DFT results

According to r2SCAN+rVV10, Cr adatom on a free-standing 1T-ZrS$_{2}$ monolayer containing a single top-layer S vacancy (at the transition state for passing through) (remark: the spin state depends on the k-mesh) has a Hirshfeld magnetic moment of Cr of 3.64 Bohr magnetons and a total spin magnetic moment of 2 Bohr magnetons.
According to harmonic transition-state theory on optB88-vdW//rev-vdW-DF2, the reaction SiHCl3* → SiHCl2* + Cl* on Ni-terminated δ-Ni2Si(100) (axes b < a < c) precovered with 5.7 CO per nm² (1.05 nm² cell) (remark: the same calculation in rev-vdW-DF2 missed its lab check on clean surfaces' barriers; the saddle has no imaginary mode on a rigid slab; the layer rearranges into a higher form than its reference, and a lower one may exist; the barrier may be too low, as DFT didn't follow the whole path) has a log10 of the probability of reaction per impinging gas molecule at 300 °C, provided the layer does not block it of -2.9.
According to r2SCAN+rVV10, the band of the rock of CH2 bonded to two C (mixed with the rock of CH3 bonded to C; one mode per cell) at the reacting site after the step O-H* + Ru(EtCp)2 → O-Ru(EtCp)* + EtCpH on hydroxylated α-Al2O3(0001), with 15.3 bridging OH per nm² (1.4 nm² cell) (remark: the product may have lower forms) has a portion of the band attributable to the stated motion of 46 %.
According to HISS, Cu on La's site in hexagonal La2O3 in P-3m1 (net spin 1 μB at charge -1 and 0 μB at charge -2) (remark: it has rearranged away from the named sites; the host also self-traps holes; such values missed their lab check) has a vertical emission energy for radiative capture of a hole by the defect in charge state -2 of 1.24 eV and a Franck-Condon photoionization energy for hole release from charge -1 of 5.24 eV.